## amorphous-phase InGaZnO₄, Ga atom (bonded to 4 O and 1 H; to 4 O without the defect; 1.95 Å from the defect) at interstitial H (charge -1; as H on metal; nearest metals In at 1.9 Å, Ga at 2.0 Å, Zn at 2.6 Å, Ga at 3.1 Å and Zn at 3.4 Å)
r²SCAN results
remark: such values missed their lab check; a learned potential made the glass; usually not the lowest form at this charge
quadrupole coupling C_Q of ⁷¹Ga: 11.8 MHz
field-gradient asymmetry η: 0.74